Simulation summary

Compound & Case & Method & Remark & Result \\
\hline
step in which adsorbed C$_2$H$_4$ and adsorbed O react to give adsorbed CH$_2$CH and adsorbed OH on Ir(100) & - & optB88-vdW//rev-vdW-DF2 & not checked against measurements & energy change of the surface reaction, each species adsorbed on its own -0.28 eV \\
Ge(001)-(2×1), bare except at the reaction site & reaction SiHCl2* → SiCl2* + H* (decomposition of an adsorbed fragment; the group's H moves to a surface Ge atom that is two bonds from its site, and its Si atom bonds to a surface Ge atom that is two bonds from its site) at the two atoms of one dimer (Ge-SiHCl2 and Ge-H), slab model with a 2.56 nm² lateral cell & r2SCAN+rVV10 & not checked against measurements; a state with two lone dangling bonds may have a lower, spin-polarized form & reaction energy (negative = exothermic) -0.02 eV \\